Tl4VF7 [C2/m] by r2SCAN+U → volume 19 A^3/atom
C10H10ClN3O2S [P-1] by r2SCAN+rVV10 → volume 10 A^3/atom
Ca3AsP2 [P-62m, #189] by r2SCAN+rVV10 → volume 25 A^3/atom
ReTbB4 [Pbam, #55] by DFT (r2SCAN) → volume 10 A^3/atom
Al2Ag3Mg [P63/mmc, #194] by DFT (r2SCAN) → volume 17 A^3/atom
Ga2ZnIr2NiZr3 [Amm2, #38] by DFT (r2SCAN) → volume 17 A^3/atom
NbCs2BrCl6 [P-1, #2] by r2SCAN+rVV10 → volume 33 A^3/atom
NaRuP2O8 [R-3, #148] by DFT (r2SCAN) → volume 13 A^3/atom
UNiCl6 [C2/m, #12] by r2SCAN+U+rVV10 → volume 25 A^3/atom
Sn4Ti6Y [R-3m, #166] by DFT (r2SCAN) → volume 20 A^3/atom
CoMgLa [P-1, #2] by DFT (r2SCAN) → volume 23 A^3/atom
La9InSn2 [P4/mmm] by DFT (r2SCAN) → volume 32 A^3/atom
BiZnSrSb [I4/mmm, #139] by r2SCAN+rVV10 → volume 28 A^3/atom
HPO3 [P21/c, #14] by r2SCAN+rVV10 → volume 11 A^3/atom
Au2CuLa2 [C2/m, #12] by DFT (r2SCAN) → volume 25 A^3/atom
In2Y2La [P-1, #2] by DFT (r2SCAN) → volume 30 A^3/atom
Np3ThRb3Se8 [C2/m, #12] by r2SCAN+rVV10 → volume 35 A^3/atom
Fe5Ba7Ge2O20 [R-3m, #166] by r2SCAN+U → volume 14 A^3/atom
Ga3Ti5Mg [P63/mcm, #193] by DFT (r2SCAN) → volume 16 A^3/atom
elpasolite GdKCs2Cl6 by r2SCAN+rVV10 → volume 34 A^3/atom
CrNbB4 [Immm, #71] by DFT (r2SCAN) → volume 9 A^3/atom
TiAt2O7 [Cmcm, #63] by DFT (r2SCAN) → volume 14 A^3/atom
Mg2TiRh4Ga [P4/mmm] by DFT (r2SCAN) → volume 14 A^3/atom
AcLaTl2Se4 [P2/m, #10] by r2SCAN+rVV10 → volume 33 A^3/atom